First-principles data

Compound, Case, Theory, Minimum Ag-Ir internuclear distance [angstrom], QTAIM (Bader) atomic charge of the Ag solute [e], Additional expansion perpendicular to the boundary plane vs. the clean boundary [angstrom]
Ag-decorated Σ3(112)/[11̄0] STGB in fcc-Ir, "replacing Ir, 1.38 solute atoms per nm²", r²SCAN, 2.70, 0.21, 0.02